Calculated properties

ordered Zr0.5Ti0.5Ir2 (F-43m, no. 216), at 5 GPa
functional: PET-OMAD-S (machine-learned potential)
volume per atom: 15.8 Å³/atom

Ca2P (R-3m, no. 166)
functional: r2SCAN+D3(BJ)
volume per atom: 34.3 Å³/atom